Relaxed structures from a DFT study of Cd on Al's site in YAl3N4 (Cm)

They can include metastable forms and reference structures, such as a clean host or a free molecule. Learned potentials proposed many of the starting structures, and made any amorphous part.

A periodic cell (Al26CdN36Y9, charge -1), relaxed in r2SCAN with forces of up to 0.13 eV/Å left:
72
Lattice="0 -9.8123 0 9.1326 0 5.0285 -8.6343 -4.9061 5.0669" pbc="T T T"
Y 0.022 -9.813 0.031
N 0.155 -8.15 1.344
N 0.151 -4.909 1.319
N 0.154 -1.663 1.342
Al 1.886 -8.122 2.062
Al 1.86 -4.906 2.058
Al 1.883 -1.689 2.06
Al -1.387 -8.156 2.386
Al -1.329 -4.907 2.439
Al -1.388 -1.655 2.386
N -1.469 -9.812 3.232
N 4.721 -8.183 3.4
N -1.226 -6.546 3.417
N 4.705 -4.906 3.433
N -1.226 -3.266 3.415
N 4.72 -1.628 3.4
N 1.466 -7.918 3.875
N 1.254 -4.904 3.915
N 1.463 -1.887 3.874
N -4.624 -9.811 3.975
N 7.175 -6.556 3.982
N -4.608 -6.532 3.967
N -4.608 -3.281 3.967
N 7.175 -3.257 3.983
Al 0.411 -6.511 4.428
Al 0.411 -3.298 4.426
Al -5.492 -11.453 4.486
Cd 0.437 -9.809 4.526
Al -5.493 -8.172 4.486
Al 6.311 -8.183 4.454
Al -5.51 -4.907 4.481
Al 6.307 -4.907 4.479
Al 6.311 -1.628 4.452
Y -2.686 -9.813 5.032
Y 3.161 -4.91 5.005
Y 3.26 -8.181 5.061
Y -2.684 -6.547 5.057
Y -2.684 -3.266 5.055
Y 3.259 -1.639 5.061
N -2.549 -11.442 6.401
N 3.358 -9.816 6.429
N -2.549 -8.184 6.402
N 5.978 -8.148 6.447
N 3.355 -6.514 6.387
N -2.553 -4.906 6.397
N 3.353 -3.305 6.385
N 5.977 -1.665 6.445
N -5.78 -11.426 6.482
N -5.78 -8.199 6.483
N 0.102 -6.545 6.525
N -5.818 -4.906 6.505
N 6.033 -4.906 6.502
N 0.101 -3.268 6.524
N 0.088 -9.812 6.865
Al 5.093 -9.813 7.144
Al 5.055 -6.522 7.118
Al 5.054 -3.291 7.118
Al -0.872 -11.444 7.2
Al -0.872 -8.182 7.201
Al -0.853 -4.907 7.15
Al -4.039 -11.443 7.501
Al -4.039 -8.181 7.501
Al 1.883 -6.538 7.499
Al -4.053 -4.906 7.489
Al 1.882 -3.276 7.499
Al 1.9 -9.814 7.562
N 2.043 -11.478 8.508
N 2.041 -8.15 8.508
N 2.001 -4.907 8.494
N -1.411 -4.905 9.023
Y 0.501 -11.446 10.064
Y 0.502 -8.181 10.066

A periodic cell (Al26CdN36Y9, charge +1), relaxed in r2SCAN with forces of up to 0.10 eV/Å left:
72
Lattice="0 -9.8123 0 9.1326 0 5.0285 -8.6343 -4.9061 5.0669" pbc="T T T"
Y 0.068 -0.009 0.046
N 0.13 -4.916 1.329
N 0.141 -8.166 1.377
N 0.14 -1.666 1.367
Al 1.891 -8.125 2.091
Al 1.846 -4.907 2.078
Al 1.887 -1.687 2.081
Al -1.415 -8.139 2.376
Al -1.357 -4.911 2.434
Al -1.414 -1.682 2.372
N -1.413 -9.819 3.206
N 4.738 -8.176 3.38
N -1.222 -6.551 3.414
N 4.718 -4.907 3.423
N -1.226 -3.273 3.412
N 4.734 -1.634 3.387
N 1.508 -7.914 3.905
N 1.274 -4.903 3.934
N 1.492 -1.89 3.898
N -4.558 -9.81 4.004
N 7.215 -6.554 4.012
N -4.582 -6.529 3.991
N -4.586 -3.278 3.988
N 7.209 -3.256 4.012
Al 0.431 -6.512 4.439
Al 0.423 -3.303 4.438
Al -5.46 -11.442 4.492
Cd 0.493 -9.806 4.534
Al -5.459 -8.176 4.493
Al 6.342 -8.182 4.461
Al -5.491 -4.904 4.485
Al 6.331 -4.907 4.495
Al 6.336 -1.627 4.462
Y -2.588 -9.801 5.045
Y 3.192 -4.911 5.018
Y -2.654 -13.064 5.079
Y -8.573 -11.464 5.058
Y -8.579 -8.184 5.051
Y 3.322 -8.174 5.077
Y -2.649 -6.541 5.08
Y 3.303 -1.635 5.077
N -2.565 -11.416 6.423
N -2.567 -8.189 6.426
N 3.344 -6.516 6.404
N -2.565 -4.896 6.42
N 3.339 -3.298 6.398
N -5.81 -11.425 6.48
N 3.345 -9.812 6.451
N -5.809 -8.201 6.486
N 5.957 -8.152 6.457
N 0.078 -6.543 6.532
N -5.841 -4.908 6.512
N 6.01 -4.906 6.51
N 0.078 -3.263 6.53
N 5.958 -1.663 6.454
N 0.057 -9.81 6.843
Al 5.053 -6.517 7.144
Al 5.048 -3.293 7.141
Al -0.871 -11.447 7.229
Al 5.095 -9.811 7.166
Al -0.871 -8.17 7.228
Al -0.851 -4.902 7.177
Al -4.074 -11.432 7.49
Al -4.074 -8.189 7.495
Al 1.859 -6.537 7.49
Al -4.078 -4.906 7.483
Al 1.857 -3.276 7.488
Al 1.866 -9.812 7.553
N 2.062 -11.467 8.484
N 2.065 -8.157 8.486
N 2.01 -4.906 8.48
N -1.383 -4.905 9.051

A periodic cell (Al26CdN36Y9, charge +1, atomic moments summing to 1.7 μB), relaxed in r2SCAN with forces of up to 0.15 eV/Å left:
72
Lattice="0 -9.8123 0 9.1326 0 5.0285 -8.6343 -4.9061 5.0669" pbc="T T T"
Y 0.032 -9.817 0.042
N 0.125 -4.92 1.306
N 0.146 -8.148 1.363
N 0.148 -1.666 1.369
Al 1.898 -8.122 2.054
Al 1.839 -4.911 2.053
Al 1.898 -1.69 2.073
Al -1.416 -8.104 2.358
Al -1.351 -4.913 2.43
Al -1.417 -1.709 2.356
N -1.392 -9.814 3.157
N 4.699 -8.174 3.403
N -1.245 -6.546 3.428
N 4.71 -4.906 3.426
N -1.229 -3.272 3.417
N 4.719 -1.64 3.382
N 1.461 -7.913 3.87
N 1.249 -4.907 3.909
N 1.499 -1.895 3.894
N -4.545 -9.808 3.996
N 7.193 -6.558 3.994
N -4.611 -6.528 3.969
N -4.602 -3.281 3.975
N 7.202 -3.255 3.999
Al 0.394 -6.498 4.438
Al 0.416 -3.301 4.436
Al 6.326 -1.631 4.449
Al -5.458 -11.441 4.486
Cd 0.497 -9.824 4.531
Al -5.465 -8.18 4.484
Al 6.311 -8.182 4.454
Al -5.513 -4.904 4.477
Al 6.316 -4.906 4.486
Y -2.575 -9.808 5.037
Y 3.163 -4.907 4.994
Y 3.255 -8.182 5.07
Y -2.696 -6.537 5.075
Y -2.677 -3.271 5.068
Y 3.31 -1.638 5.075
N -2.569 -11.423 6.402
N -2.566 -8.199 6.409
N 3.34 -6.517 6.375
N -2.568 -4.9 6.422
N 3.343 -3.303 6.383
N 5.954 -1.662 6.45
N -5.799 -11.424 6.474
N 3.342 -9.811 6.463
N -5.805 -8.204 6.474
N 5.956 -8.151 6.454
N 0.085 -6.544 6.524
N -5.837 -4.906 6.508
N 6.019 -4.907 6.502
N 0.084 -3.264 6.523
N 0.053 -9.812 6.83
Al 5.041 -6.511 7.125
Al 5.045 -3.308 7.132
Al -0.884 -11.456 7.211
Al 5.104 -9.81 7.158
Al -0.877 -8.168 7.215
Al -0.855 -4.904 7.167
Al -4.065 -11.433 7.493
Al -4.069 -8.2 7.487
Al 1.867 -6.525 7.487
Al -4.079 -4.9 7.488
Al 1.864 -3.286 7.482
Al 1.848 -9.81 7.558
N 2.072 -11.464 8.471
N 2.062 -8.158 8.477
N 1.989 -4.903 8.492
N -1.408 -4.904 9.04
Y 0.535 -11.458 10.051
Y 0.542 -8.179 10.068

A periodic cell (Al26CdN36Y9, atomic moments summing to 0.9 μB), relaxed in r2SCAN with forces of up to 0.12 eV/Å left:
72
Lattice="0 -9.8123 0 9.1326 0 5.0285 -8.6343 -4.9061 5.0669" pbc="T T T"
N 0.141 -4.916 1.309
N 0.149 -1.669 1.345
N 0.153 -8.164 1.353
Al 1.894 -8.128 2.068
Al 1.85 -4.912 2.053
Al 1.89 -1.693 2.056
Al -1.401 -8.133 2.361
Al -1.34 -4.912 2.425
Al -1.402 -1.689 2.36
N -1.416 -9.819 3.185
N 4.73 -8.181 3.38
N -1.229 -6.551 3.41
N 4.714 -4.91 3.416
N -1.23 -3.274 3.409
N 4.726 -1.637 3.383
N 1.48 -7.92 3.88
N 1.26 -4.91 3.911
N 1.465 -1.893 3.87
N -4.571 -9.814 3.976
N 7.195 -6.558 3.985
N -4.599 -6.535 3.967
N -4.601 -3.283 3.964
N 7.192 -3.259 3.984
Al 6.326 -8.186 4.444
Al 0.415 -6.515 4.427
Al 0.411 -3.311 4.424
Al 6.322 -1.631 4.442
Al -5.474 -11.447 4.476
Cd 0.477 -9.81 4.525
Al -5.475 -8.182 4.476
Al -5.503 -4.91 4.471
Al 6.318 -4.909 4.476
Y -2.612 -9.813 5.023
Y 3.174 -4.913 4.998
Y 3.29 -8.179 5.058
Y -2.675 -6.545 5.06
Y -8.591 -4.914 5.09
Y -2.679 -3.264 5.059
Y 3.275 -1.645 5.056
N -2.554 -11.424 6.399
N 3.346 -9.82 6.423
N -2.557 -8.2 6.4
N 5.969 -8.154 6.443
N 3.351 -6.517 6.382
N -2.554 -4.906 6.395
N 3.347 -3.307 6.377
N 5.97 -1.668 6.439
N -5.792 -11.43 6.47
N -5.792 -8.206 6.473
N 0.094 -6.547 6.519
N -5.826 -4.911 6.5
N 6.025 -4.909 6.495
N 0.093 -3.267 6.517
N 0.071 -9.814 6.838
Al 5.084 -9.816 7.131
Al 5.052 -6.519 7.12
Al 5.048 -3.297 7.116
Al -0.869 -11.451 7.204
Al -0.869 -8.176 7.202
Al -0.85 -4.907 7.151
Al -4.054 -11.441 7.484
Al 1.883 -9.818 7.548
Al -4.056 -8.19 7.488
Al 1.877 -6.543 7.487
Al -4.059 -4.909 7.478
Al 1.875 -3.279 7.485
N 2.052 -11.473 8.49
N 2.052 -8.161 8.49
N 2.004 -4.91 8.479
N -1.398 -4.908 9.025
Y 0.528 -11.459 10.063
Y 0.524 -8.187 10.058

A periodic cell (Al26CdN36Y9, charge -1), relaxed in r2SCAN with forces of up to 0.13 eV/Å left:
72
Lattice="0 -9.8123 0 9.1326 0 5.0285 -8.6343 -4.9061 5.0669" pbc="T T T"
Y 0.058 -0.003 0.037
N 0.068 -8.13 1.33
N 0.068 -1.688 1.33
N 0.156 -4.91 1.369
Al 1.776 -8.166 2.048
Al 1.776 -1.649 2.048
Al 1.861 -4.908 2.095
Al -1.363 -8.165 2.466
Al -1.332 -4.909 2.466
Al -1.363 -1.652 2.468
N -1.211 -9.814 3.435
N 4.747 -4.91 3.41
N -1.211 -6.539 3.456
N -1.211 -3.279 3.456
N 4.754 -7.944 3.595
N 4.752 -1.875 3.596
N 1.272 -8.179 3.921
N 1.271 -1.634 3.92
N -4.625 -9.813 3.979
N -4.655 -6.527 3.963
N 1.31 -4.907 3.968
N -4.655 -3.287 3.964
Al 0.398 -9.813 4.447
Al -5.584 -4.907 4.432
Al 6.353 -4.907 4.439
Al -5.512 -11.453 4.478
Al -5.512 -8.174 4.477
Al 6.363 -8.151 4.497
Al 0.403 -6.541 4.475
Al 0.402 -3.275 4.475
Al 6.361 -1.665 4.498
Y 3.195 -8.17 5.041
Y 3.267 -4.91 5.023
Y 3.194 -1.649 5.041
Y -8.6 -11.425 5.054
Y -2.691 -9.813 5.054
Y -8.599 -8.206 5.054
Y -2.713 -6.543 5.056
Y -2.714 -3.276 5.057
N -6.157 -4.906 6.322
N -2.352 -4.91 6.292
N -2.542 -11.446 6.398
N 3.383 -9.815 6.384
N -2.542 -8.184 6.4
N 3.368 -6.535 6.383
N 3.368 -3.284 6.385
N -5.822 -11.456 6.517
N 0.131 -9.814 6.495
N -5.822 -8.173 6.518
N 6.034 -8.174 6.542
N 0.156 -6.574 6.506
N 6.035 -4.907 6.496
N 0.155 -3.242 6.506
N 6.033 -1.641 6.543
Al -0.836 -11.448 7.133
Al 5.071 -9.814 7.132
Al -0.836 -8.178 7.135
Al 5.063 -6.544 7.127
Al 5.062 -3.272 7.126
Al -0.766 -4.908 7.158
Al -4.022 -11.417 7.518
Al 1.901 -9.814 7.484
Al -4.022 -8.215 7.519
Al 1.885 -6.553 7.474
Cd -4.168 -4.908 7.507
Al 1.885 -3.264 7.476
N 1.952 -4.909 8.417
N 2.023 -11.445 8.469
N 2.024 -8.183 8.468
N -1.367 -11.426 9.006
N -1.367 -8.199 9.008
N -1.4 -4.908 9.033

A periodic cell (Al26CdN36Y9, charge +1), relaxed in r2SCAN with forces of up to 0.18 eV/Å left:
72
Lattice="0 -9.8123 0 9.1326 0 5.0285 -8.6343 -4.9061 5.0669" pbc="T T T"
Y 0.07 -9.815 0.144
N 0.118 -8.124 1.395
N 0.142 -4.908 1.424
N 0.11 -1.695 1.396
Al 1.832 -8.104 2.096
Al 1.861 -4.904 2.122
Al 1.824 -1.705 2.098
Al -1.344 -8.138 2.535
Al -1.367 -4.909 2.504
Al -1.347 -1.672 2.539
N -1.207 -9.81 3.45
N 4.802 -4.903 3.362
N -1.312 -6.508 3.568
N -1.315 -3.305 3.574
N 4.823 -7.864 3.654
N 4.82 -1.947 3.672
N -4.658 -6.598 3.833
N 1.265 -8.157 3.944
N -4.655 -3.221 3.857
N 1.261 -1.653 3.945
N -4.565 -9.812 3.971
N 1.302 -4.903 3.99
Al -5.498 -4.913 4.308
Al -5.482 -11.415 4.439
Al -5.481 -8.206 4.433
Al 6.393 -4.902 4.425
Al 0.401 -9.81 4.451
Al 0.374 -6.527 4.49
Al 0.375 -3.284 4.491
Al 6.427 -8.038 4.57
Al 6.425 -1.773 4.579
Y 3.21 -8.186 5.019
Y 3.298 -4.904 4.982
Y 3.202 -1.635 5.029
Y -8.551 -11.414 5.088
Y -2.653 -9.802 5.078
Y -8.546 -8.214 5.087
Y -2.903 -6.386 5.181
Y -2.892 -3.422 5.176
N -4.536 -4.986 6.019
N 3.393 -6.537 6.336
N -2.547 -11.544 6.352
N 3.413 -9.814 6.389
N -2.549 -8.072 6.36
N -6.024 -4.905 6.356
N 3.393 -3.28 6.351
N -5.796 -11.442 6.516
N 0.105 -9.81 6.477
N -5.8 -8.178 6.517
N 6.104 -8.174 6.519
N 0.164 -6.561 6.509
N 6.052 -4.904 6.462
N 0.164 -3.25 6.512
N 6.102 -1.639 6.53
Al -0.825 -11.457 7.126
Al 5.118 -9.812 7.123
Al -0.826 -8.161 7.128
Al 5.108 -6.566 7.064
Al 5.107 -3.249 7.075
Al -0.14 -4.906 7.402
Al -4.015 -11.406 7.504
Al 1.9 -9.811 7.462
Al -4.02 -8.207 7.507
Al 1.968 -6.621 7.461
Al 1.964 -3.191 7.467
Cd -3.496 -4.907 7.877
N 1.816 -4.908 8.347
N 2.035 -11.417 8.467
N 2.035 -8.206 8.463
N -1.343 -4.904 8.938
N -1.297 -11.401 8.995
N -1.294 -8.216 8.998

A periodic cell (Al26CdN36Y9, charge +3, atomic moments summing to 1.4 μB), relaxed in r2SCAN with forces of up to 0.30 eV/Å left:
72
Lattice="0 -9.8123 0 9.1326 0 5.0285 -8.6343 -4.9061 5.0669" pbc="T T T"
Y 0.05 -9.814 0.178
N 0.095 -8.094 1.399
N 0.142 -4.909 1.43
N 0.097 -1.724 1.398
N 2.471 -9.811 1.599
Al 1.856 -4.907 2.123
Al 1.726 -7.972 2.204
Al 1.727 -1.837 2.204
Al -1.359 -8.141 2.535
Al -1.361 -4.909 2.505
Al -1.358 -1.681 2.534
Cd 5.008 -9.813 2.799
N -1.18 -9.817 3.429
N 4.804 -4.907 3.364
N 4.85 -7.903 3.571
N -1.311 -6.517 3.594
N -1.313 -3.302 3.597
N 4.852 -1.912 3.567
N -4.559 -9.809 3.948
N -4.556 -6.572 3.861
N -4.555 -3.231 3.858
N 1.259 -8.131 4.014
Al -5.444 -4.903 3.977
N 1.302 -4.903 3.999
N 1.26 -1.676 4.014
Al -5.457 -11.422 4.429
Al -5.457 -8.196 4.427
Al 6.405 -4.906 4.417
Al 0.408 -9.811 4.484
Al 6.455 -8.053 4.532
Al 0.378 -6.509 4.527
Al 0.375 -3.3 4.527
Al 6.456 -1.759 4.53
Y -2.643 -9.816 5.036
Y 3.245 -8.159 5.025
Y 3.301 -4.908 4.997
Y 3.245 -1.657 5.023
Y -8.54 -11.401 5.065
Y -8.538 -8.228 5.066
Y -2.787 -6.41 5.207
Y -2.794 -3.406 5.206
N -5.069 -4.905 5.984
N -2.54 -11.529 6.338
N -2.538 -8.101 6.337
N 3.424 -9.815 6.352
N 3.415 -6.525 6.384
N 3.418 -3.291 6.382
N -5.806 -11.451 6.536
N 0.119 -9.812 6.486
N -5.808 -8.172 6.536
N 6.112 -8.179 6.486
N 0.146 -6.547 6.524
N 6.077 -4.907 6.453
N 0.153 -3.26 6.525
N 6.112 -1.634 6.487
Al 5.163 -6.571 7.049
Al 5.165 -3.242 7.048
Al -0.816 -11.437 7.13
Al 5.125 -9.812 7.098
Al -0.815 -8.187 7.13
Al 1.943 -12.98 7.446
Al 1.94 -6.647 7.446
Al -0.153 -4.903 7.416
Al -4.022 -11.392 7.484
Al 1.929 -9.816 7.454
Al -4.022 -8.237 7.481
N 1.843 -4.909 8.373
N 2.068 -11.423 8.459
N 2.067 -8.205 8.456
N -1.327 -4.904 8.932
N -1.296 -11.402 8.983
N -1.295 -8.22 8.983

A periodic cell (Al26CdN36Y9, atomic moments summing to 0.6 μB), relaxed in r2SCAN with forces of up to 0.16 eV/Å left:
72
Lattice="0 -9.8123 0 9.1326 0 5.0285 -8.6343 -4.9061 5.0669" pbc="T T T"
N 0.099 -8.146 1.367
N 0.149 -4.906 1.426
N 0.104 -1.667 1.368
Al 1.812 -8.127 2.086
Al 1.868 -4.907 2.124
Al 1.815 -1.684 2.086
Al -1.344 -8.15 2.523
Al -1.363 -4.906 2.506
Al -1.342 -1.663 2.524
N 4.802 -4.909 3.371
N -1.214 -9.812 3.459
N -1.296 -6.519 3.554
N -1.297 -3.293 3.552
N 4.815 -7.864 3.68
N 4.815 -1.954 3.679
N -4.612 -3.203 3.838
N 1.254 -8.162 3.939
N -4.61 -6.603 3.851
N 1.254 -1.649 3.938
N -4.572 -9.811 3.971
N 1.306 -4.906 3.992
Al -5.445 -4.902 4.313
Al -5.47 -11.433 4.425
Al -5.47 -8.19 4.429
Al 6.398 -4.907 4.433
Al 0.393 -9.812 4.456
Al 0.376 -6.531 4.492
Al 0.375 -3.282 4.492
Al 6.424 -8.052 4.581
Al 6.425 -1.76 4.581
Y 3.194 -8.184 5.032
Y 3.301 -4.911 4.993
Y 3.191 -1.635 5.03
Y -8.538 -11.416 5.09
Y -2.663 -9.817 5.086
Y -8.538 -8.208 5.09
Y -8.529 -4.907 5.117
Y -2.856 -6.395 5.194
Y -2.864 -3.425 5.196
N -4.572 -4.865 6.02
N 3.393 -6.542 6.345
N 3.392 -3.278 6.34
N -2.532 -11.535 6.379
N 3.415 -9.817 6.391
N -2.532 -8.097 6.379
N -6.067 -4.904 6.382
N -5.802 -11.45 6.521
N 0.12 -9.814 6.488
N -5.798 -8.175 6.521
N 6.097 -8.178 6.526
N 0.178 -6.566 6.521
N 6.054 -4.906 6.458
N 0.179 -3.249 6.521
N 6.1 -1.633 6.524
Al -0.812 -11.46 7.136
Al 5.117 -9.813 7.125
Al -0.812 -8.169 7.137
Al 5.107 -6.569 7.078
Al 5.108 -3.241 7.073
Al -0.523 -4.908 7.198
Al -4.011 -11.42 7.516
Al 1.912 -9.814 7.474
Al -4.01 -8.213 7.517
Al 1.956 -6.57 7.478
Al 1.957 -3.246 7.478
Cd -3.523 -4.911 7.865
N 1.994 -4.908 8.405
N 2.039 -11.434 8.464
N 2.04 -8.195 8.464
N -1.291 -11.408 9.008
N -1.291 -8.218 9.008
N -1.368 -4.906 8.967

A periodic cell (Al26CdN36Y9, charge +2, atomic moments summing to 0.7 μB), relaxed in r2SCAN with forces of up to 0.35 eV/Å left:
72
Lattice="0 -9.8123 0 9.1326 0 5.0285 -8.6343 -4.9061 5.0669" pbc="T T T"
Y 0.055 -9.817 0.136
N 0.121 -8.129 1.392
N 0.145 -4.909 1.426
N 0.12 -1.691 1.392
Al 1.79 -8.041 2.141
Al 1.859 -4.907 2.129
Al 1.79 -1.772 2.141
Al -1.346 -8.151 2.531
Al -1.365 -4.908 2.496
Al -1.345 -1.667 2.535
N -1.203 -9.813 3.449
N 4.803 -4.907 3.364
N 4.82 -7.88 3.636
N -1.304 -6.517 3.569
N -1.307 -3.304 3.573
N 4.819 -1.936 3.646
N -4.634 -6.577 3.871
N -4.639 -3.229 3.87
N -4.566 -9.81 3.976
N 1.27 -8.156 3.966
N 1.304 -4.907 3.997
N 1.264 -1.657 3.964
Al -5.522 -4.904 4.202
Al -5.48 -11.417 4.439
Al -5.478 -8.202 4.439
Al 6.397 -4.905 4.424
Al 0.398 -9.812 4.465
Al 0.382 -6.526 4.504
Al 0.381 -3.29 4.506
Al 6.424 -8.038 4.564
Al 6.424 -1.775 4.57
Y 3.222 -8.177 5.036
Y 3.301 -4.905 4.995
Y 3.213 -1.643 5.036
Y -8.555 -11.407 5.084
Y -2.651 -9.809 5.074
Y -8.552 -8.222 5.082
Y -2.838 -6.388 5.162
Y -2.847 -3.424 5.167
N -4.649 -4.905 6.028
N -2.549 -11.556 6.343
N -2.55 -8.064 6.346
N -6.013 -4.912 6.317
N 3.414 -9.816 6.389
N 3.402 -6.535 6.36
N 3.401 -3.282 6.363
N -5.798 -11.448 6.524
N 0.103 -9.811 6.479
N -5.798 -8.179 6.523
N 6.104 -8.175 6.517
N 0.156 -6.559 6.508
N 6.055 -4.905 6.466
N 0.158 -3.251 6.512
N 6.106 -1.638 6.522
Al -0.825 -11.455 7.125
Al 5.117 -9.813 7.127
Al -0.826 -8.167 7.125
Al 5.121 -6.565 7.073
Al 5.121 -3.245 7.074
Al -0.145 -4.905 7.4
Al 1.951 -12.993 7.455
Al -4.014 -11.406 7.502
Al 1.903 -9.811 7.466
Al -4.015 -8.217 7.504
Al 1.951 -6.63 7.452
Cd -3.491 -4.911 7.873
N 1.815 -4.906 8.339
N 2.036 -11.419 8.469
N 2.039 -8.202 8.467
N -1.349 -4.905 8.93
N -1.301 -11.405 8.99
N -1.3 -8.217 8.991

A periodic cell (Al26CdN36Y9, charge -1), relaxed in r2SCAN with forces of up to 0.19 eV/Å left:
72
Lattice="0 -9.8123 0 9.1326 0 5.0285 -8.6343 -4.9061 5.0669" pbc="T T T"
N 0.131 -8.18 1.316
N 0.169 -4.908 1.33
N 0.129 -1.632 1.313
Al 1.836 -8.19 2.057
Al 1.868 -4.906 2.079
Al 1.834 -1.622 2.055
Al -1.334 -8.177 2.447
Al -1.335 -1.634 2.445
Al -1.304 -4.906 2.452
N -1.218 -9.812 3.442
N -1.176 -6.537 3.423
N 4.715 -4.907 3.429
N -1.179 -3.273 3.421
N 4.677 -8.17 3.467
N 4.674 -1.644 3.467
N 1.296 -8.202 3.895
N 1.308 -4.905 3.943
N 1.295 -1.609 3.893
N -4.619 -9.812 3.994
N -4.637 -6.549 3.975
N -4.634 -3.265 3.977
N 7.083 -9.812 4.222
Al 0.406 -9.812 4.438
Al 0.434 -6.574 4.445
Al 0.431 -3.239 4.442
Al -5.509 -11.447 4.497
Al -5.512 -8.18 4.496
Al 6.281 -8.165 4.526
Al -5.507 -4.907 4.495
Al 6.33 -4.906 4.454
Al 6.278 -1.646 4.525
Y -2.696 -6.556 5.032
Y 3.224 -4.91 5.045
Y -2.691 -3.26 5.034
Y 3.166 -11.452 5.059
Y -2.692 -9.817 5.08
Y 3.169 -8.179 5.058
N -2.847 -4.91 6.288
N 0.283 -12.845 6.395
N -2.553 -11.457 6.421
N 3.368 -9.816 6.398
N -2.555 -8.173 6.419
N 0.283 -6.785 6.397
N 3.406 -6.542 6.379
N 3.405 -3.278 6.381
N -5.81 -11.454 6.525
N 0.118 -9.814 6.507
N -5.81 -8.17 6.525
N -5.876 -4.906 6.514
N 6.052 -4.907 6.51
N 6.015 -8.157 6.561
N 6.015 -1.655 6.559
Al -0.825 -11.43 7.121
Al -0.827 -8.199 7.12
Al 5.079 -6.537 7.146
Al 5.08 -3.276 7.147
Al 5.068 -9.813 7.151
Cd -0.802 -4.909 7.15
Al -4.039 -11.461 7.523
Al 1.884 -9.815 7.503
Al -4.04 -8.166 7.523
Al 1.917 -6.572 7.475
Al -4.14 -4.907 7.531
Al 1.916 -3.245 7.477
N 2.022 -4.909 8.444
N 2.026 -11.44 8.497
N 2.023 -8.19 8.497
N -1.428 -11.454 9.013
N -1.43 -8.168 9.012
Y 0.488 -4.901 10.049
Y 0.504 -11.449 10.079
Y 0.501 -8.184 10.082

A periodic cell (Al26CdN36Y9, charge +1), relaxed in r2SCAN with forces of up to 0.43 eV/Å left:
72
Lattice="0 -9.8123 0 9.1326 0 5.0285 -8.6343 -4.9061 5.0669" pbc="T T T"
N 0.112 -8.246 1.232
N 0.111 -1.571 1.232
N 0.128 -4.907 1.393
Al 1.834 -8.209 1.998
Al 1.833 -1.605 1.997
Al 1.849 -4.907 2.088
Al -1.329 -8.18 2.438
Al -1.329 -1.632 2.437
Al -1.357 -4.907 2.487
Al 4.408 -9.814 2.656
N -1.237 -9.813 3.402
N 4.712 -4.908 3.414
N 4.527 -8.09 3.495
N -1.284 -6.555 3.509
N -1.284 -3.259 3.509
N 4.527 -1.728 3.495
N 1.254 -8.213 3.808
N 1.254 -1.598 3.807
N -4.588 -9.813 3.95
N -4.544 -6.524 4.05
N 1.302 -4.906 3.964
N -4.547 -3.289 4.051
Al 0.383 -9.812 4.37
Al 6.169 -8.064 4.42
Al 0.421 -6.609 4.373
Al 6.335 -4.908 4.437
Al 0.421 -3.205 4.372
Al 6.17 -1.75 4.418
Al -5.462 -11.442 4.508
Al -5.46 -8.183 4.509
Al -5.524 -4.908 4.513
Y 8.823 -9.813 4.87
Y -2.682 -9.808 5.027
Y 3.044 -11.497 5.119
Y -8.617 -11.428 5.066
Y -8.616 -8.199 5.064
Y 3.043 -8.123 5.12
Y 3.257 -4.906 5.084
Y -2.668 -6.403 5.289
Y -2.668 -3.41 5.289
N 0.389 -12.73 6.35
N -2.572 -11.48 6.396
N 3.375 -9.811 6.366
N 6.071 -8.189 6.448
N -2.572 -8.144 6.397
N 0.393 -6.899 6.35
N 6.07 -1.625 6.45
N -5.84 -11.442 6.496
N 0.13 -9.813 6.483
N -5.839 -8.185 6.496
N 3.465 -6.514 6.455
N -5.755 -4.907 6.514
N 6.08 -4.905 6.494
N 3.462 -3.295 6.455
Cd -0.219 -4.909 6.8
Al -0.808 -11.393 7.101
Al 5.088 -9.812 7.091
Al -0.807 -8.232 7.101
Al 5.158 -6.536 7.177
N -2.42 -4.909 7.158
Al 5.156 -3.275 7.177
Al 1.996 -13.019 7.545
Al -4.116 -11.425 7.498
Al 1.926 -9.813 7.525
Al -4.115 -8.203 7.499
Al 1.998 -6.608 7.546
N 2.061 -11.422 8.527
N 2.064 -8.205 8.527
N 1.941 -4.909 8.531
N -1.855 -4.906 8.641
N -1.414 -11.453 8.966
N -1.414 -8.173 8.966

A periodic cell (Al26CdN36Y9, charge +3), relaxed in r2SCAN with forces of up to 0.67 eV/Å left:
72
Lattice="0 -9.8123 0 9.1326 0 5.0285 -8.6343 -4.9061 5.0669" pbc="T T T"
Y 0.053 -9.772 0.148
N 0.113 -4.913 1.33
N 0.117 -8.07 1.379
N 0.129 -1.673 1.362
Al 1.808 -8.097 2.1
Al 1.818 -4.907 2.067
Al 1.82 -1.709 2.086
Al -1.377 -4.945 2.427
Al -1.417 -1.617 2.39
Al -1.393 -8.163 2.456
Al 4.247 -9.781 2.627
N -1.417 -3.25 3.337
N -1.217 -9.823 3.384
N 4.7 -8.176 3.371
N 4.672 -4.871 3.42
N 4.71 -1.571 3.377
N -1.305 -6.571 3.51
N 1.317 -8.217 3.93
N 1.202 -4.915 3.915
N -4.854 -3.324 3.926
N 1.259 -1.681 3.919
N -4.613 -9.827 3.976
N -4.482 -6.555 4.093
Al 0.281 -3.278 4.183
N 7.122 -9.813 4.331
Al 0.396 -9.848 4.411
Al 0.392 -6.606 4.413
Al -5.471 -8.193 4.53
Al 6.276 -8.166 4.53
Al 6.275 -4.905 4.459
Al -5.55 -11.341 4.593
Al -5.528 -5.071 4.575
Al 6.274 -1.656 4.554
Y -2.915 -13.023 4.971
Y -2.681 -9.645 4.99
Y 3.134 -4.961 5.033
Y 3.165 -1.706 5.048
Y 3.214 -8.178 5.09
Y -2.55 -6.229 5.279
N -1.214 -4.274 5.957
N -0.476 -3.202 6.037
N -2.685 -11.384 6.273
N 3.449 -3.344 6.348
N 3.326 -9.868 6.361
N -2.525 -8.016 6.392
N 0.346 -6.893 6.384
N 3.45 -6.546 6.429
N -5.831 -11.427 6.545
N 0.069 -9.911 6.513
N -5.815 -8.19 6.528
N 5.985 -8.176 6.529
N 6.059 -4.956 6.473
N -5.874 -4.911 6.523
N 5.964 -1.664 6.502
Al 5.171 -3.333 7.035
Al -1.041 -11.36 7.128
Al 5.029 -9.833 7.123
Al -0.825 -8.283 7.126
Al 5.129 -6.552 7.189
Al -4.098 -11.396 7.493
Al 1.877 -9.872 7.503
Al -4.055 -8.155 7.482
Al 2 -6.673 7.512
Cd -0.52 -5.402 7.631
Al 2.608 -3.326 7.929
N 2.036 -11.477 8.526
N 2.065 -8.252 8.516
N 2.006 -5.021 8.523
N -1.52 -11.463 8.958
N -1.455 -8.18 9
Y 0.432 -11.43 10.034
Y 0.497 -8.177 10.07
